First-principles data

## Zr3S3Se2Te (space group #156)
DFT (LDA) results
remark: doubtful: it includes the strain energy of another functional's geometry
ΔHf: -1.4 eV/atom

## Sc2TaN3O (space group Immm)
RPA@r2SCAN results
ΔHf: -1.6 eV/atom

## SrCa5Se6 (space group #12)
DFT-PBEsol results
ΔHf: -2.0 eV/atom

## GaAlBSb3 (space group #8), P1 order with 57% unlike pairs
DFT-PBEsol results
ΔHf: 0.2 eV/atom

## Ca2LaYCu2Se6 (space group Pm)
DFT-r2SCAN results
ΔHf: -1.7 eV/atom

## Ba2FeF6 (space group I4/mmm), spins ferromagnetic
DFT-PBEsol results
ΔHf: -3.2 eV/atom

## Pd5Al (space group #123)
DFT-r2SCAN results
ΔHf: -0.4 eV/atom

## GaBiTe (space group #62)
DFT-r2SCAN results
remark: doubtful: it includes the strain energy of another functional's geometry
ΔHf: -0.3 eV/atom